First-principles data

| crystal | functional | remark | result |
|---|---|---|---|
| TaTiZrLaOx glass (Ta:Ti:Zr:La = 35:26:22:17) | r2SCAN | a learned potential made the glass | static dielectric constant 23.6 |
| SiLaTiCaOx glass (Si:La:Ti:Ca = 52:24:17:7) | r²SCAN+rVV10 | a learned potential made the glass | density 3.721 g/cm³; Young's modulus 70.0 GPa; mean coordination of the cations 5.06; mean bond length 2.031 Å; formation energy -3.27 eV/atom |
| Ge–Si–Te–Se glass (15 at.% Ge, 22 at.% Si, 50 at.% Te and 13 at.% Se) | r²SCAN with HSE06's shift | a learned potential made the glass | refractive index at 1550 nm 3.144 |
| Ge–Se glass (29 at.% Ge and 71 at.% Se) | r²SCAN+D3 | a learned potential made the glass | formation energy -0.159 eV/atom |